DFT results

r²SCAN+rVV10 predicts that a freestanding (111)-oriented Hf0.5Zr0.5O2 thin film 5 cation layers thick, cut from the ferroelectric orthorhombic Pca2_1 phase (polar axis: c, ordering: alternate Hf and Zr planes, adsorbate loading per face: 1 HF per 45 Å²) (remark: not checked against measurements) has a separation of cation layers 1 and 2 (layer 1 at the face with positive polarization charge) of 2.904 Å, a separation of cation layers 2 and 3 (layer 1 at the face with positive polarization charge) of 2.974 Å, a separation of cation layers 3 and 4 (layer 1 at the face with positive polarization charge) of 2.975 Å and a separation of cation layers 4 and 5 (layer 1 at the face with positive polarization charge) of 2.956 Å. r²SCAN+rVV10 predicts that an unsupported (011) nanosheet comprising 16 cationic layers of m-ZrO2 (P21/c) (adsorbate-free) (remark: not checked against measurements) has an interlayer spacing between cation layers 1 and 2 (numbered from the surface, averaged over both faces) of 1.288 Å, an interlayer spacing between cation layers 2 and 3 (numbered from the surface, averaged over both faces) of 2.270 Å, an interlayer spacing between cation layers 3 and 4 (numbered from the surface, averaged over both faces) of 1.510 Å, an interlayer spacing between cation layers 4 and 5 (numbered from the surface, averaged over both faces) of 2.165 Å, an interlayer spacing between cation layers 5 and 6 (numbered from the surface, averaged over both faces) of 1.543 Å and an interlayer spacing between cation layers 6 and 7 (numbered from the surface, averaged over both faces) of 2.150 Å. r²SCAN+rVV10 predicts that a free-standing (011) film of 6 cation layers cut from polar orthorhombic (Pca21) HfO2 (polar axis c, with 1 × (F⁻ added on the positive face and O replaced by F on the negative face) per 37 Å² cell) (remark: not checked against measurements) has a separation of cation layers 1 and 2 (layer 1 at the face with positive polarization charge) of 1.386 Å, a separation of cation layers 2 and 3 (layer 1 at the face with positive polarization charge) of 1.974 Å, a separation of cation layers 3 and 4 (layer 1 at the face with positive polarization charge) of 1.709 Å, a separation of cation layers 4 and 5 (layer 1 at the face with positive polarization charge) of 1.881 Å and a separation of cation layers 5 and 6 (layer 1 at the face with positive polarization charge) of 1.593 Å.